- Ir2CuAl in Fm-3m: DFT (r2SCAN) net moment 0.00 μB per atom
- orthorhombic ruthenium diboride: r²SCAN+rVV10 net moment 0.00 μB per atom
- TbGaI in P-3m1: vdW-DF3-opt2 (remark: 4f moments left out) net moment 0.00 μB per atom
- Ir$_{2}$RuSi$_{2}$ in P$\bar{3}$m1: DFT (r2SCAN) net moment 0.00 μB per atom